{"formula": "MoSTe", "case": "two-dimensional structure, bilayer, parallel stacking, Te above a hollow site", "xc": "PBE+D3(BJ)", "remark": "doubtful: so small a gap may close between the k-points", "calculated band gap [eV]": 0.1}
{"formula": "ordered AlTe0.5Se0.5", "case": "two-dimensional structure, bilayer, one layer rotated by 180°, Se at the hollow site", "xc": "r2SCAN+D3(BJ)", "remark": "doubtful", "ionization energy [eV]": 5.3}